First-principles data

Task: estimate the r2SCAN result for BaSrMg2Si2 (P4mm) (at 300 K) (remark: metallic, and in good metals electrons carry most of the heat; the lattice part leaves out scattering by electrons, so may be too high).
Answer: lattice thermal conductivity within one 100 nm grain (a) 2.7 W/(m K), lattice thermal conductivity within one 100 nm grain (b) 2.7 W/(m K) and lattice thermal conductivity within one 100 nm grain (c) 1.4 W/(m K)

Task: estimate the r2SCAN + spin-orbit coupling result for p-type transport in monoclinic Ba2BiTaO6.
Answer: Seebeck coefficient at 600 K (doping 1e+18 per cm³) 595 μV/K, Seebeck coefficient at 600 K (doping 1e+19 per cm³) 398 μV/K, Seebeck coefficient at 600 K (doping 1e+20 per cm³) 213 μV/K and Seebeck coefficient at 600 K (doping 1e+21 per cm³) 83 μV/K

Task: estimate the r2SCAN + spin-orbit coupling result for LaAgOS (No. 129).
Answer: undoped conductivity over relaxation time (a, 900 K) 0.00012 ×10¹⁸ per Ω m s and undoped conductivity over relaxation time (c, 900 K) 6.7e-05 ×10¹⁸ per Ω m s

Task: estimate the r2SCAN+rVV10 and r2SCAN result for PNF2 (No. 36) (remark: signs depend on the cell's orientation).
Answer: piezoelectric strain coefficient (d15) -2.5 pC/N, piezoelectric strain coefficient (d24) -2.4 pC/N, piezoelectric strain coefficient (d31) -1.7 pC/N, piezoelectric strain coefficient (d32) -2.8 pC/N and piezoelectric strain coefficient (d33) 4.4 pC/N

Q: What does r2SCAN give for MnV3S8 (No. 186) (temp. 600 K)?
A: The frequency below which heat is carried (50%) is 50 cm-1 and the frequency below which heat is carried (90%) is 91 cm-1.

Task: estimate the r2SCAN + spin-orbit coupling result for n-type conduction in Ag3NbSe2S2 (No. 35).
Answer: Seebeck coefficient at 600 K (doping 1e+18 per cm³) -707 μV/K, Seebeck coefficient at 600 K (doping 1e+19 per cm³) -508 μV/K, Seebeck coefficient at 600 K (doping 1e+20 per cm³) -311 μV/K and Seebeck coefficient at 600 K (doping 1e+21 per cm³) -122 μV/K

Task: estimate the HSE06 + spin-orbit coupling result for holes in ZrMo2O8 (P-3m1).
Answer: Seebeck coefficient at 900 K (doping 1e+18 per cm³) 884 μV/K, Seebeck coefficient at 900 K (doping 1e+19 per cm³) 686 μV/K, Seebeck coefficient at 900 K (doping 1e+20 per cm³) 488 μV/K and Seebeck coefficient at 900 K (doping 1e+21 per cm³) 290 μV/K

Q: What does r2SCAN give for FrK4F5 (No. 12)?
A: The rms displacement at 298 K (F, a) is 0.144 Å, the rms displacement at 298 K (F, b) is 0.141 Å and the rms displacement at 298 K (F, c) is 0.147 Å.

Q: What does r2SCAN give for LiHoP4O12 (No. 15) (temp. 300 K)?
A: The median free path (heat carriers) is 24 nm, the median speed (heat carriers) is 3.0 km/s and the median lifetime (heat carriers) is 8.0 ps.

Q: What does r2SCAN give for alpha-LaB3O6?
A: The rms displacement along one axis at 298 K (La) is 0.068 Å, the rms displacement along one axis at 298 K (B) is 0.072 Å and the rms displacement along one axis at 298 K (O) is 0.090 Å.

Task: estimate the HSE06 + spin-orbit coupling result for p-type transport in ScGaO3 (No. 194).
Answer: Seebeck coefficient at 300 K (doping 1e+18 per cm³) 578 μV/K, Seebeck coefficient at 300 K (doping 1e+19 per cm³) 381 μV/K, Seebeck coefficient at 300 K (doping 1e+20 per cm³) 198 μV/K and Seebeck coefficient at 300 K (doping 1e+21 per cm³) 82 μV/K

Q: What does r2SCAN give for NaCuZrS3 (No. 63) (remark: without LO-TO splitting)?
A: The top optical phonon is 331 cm-1.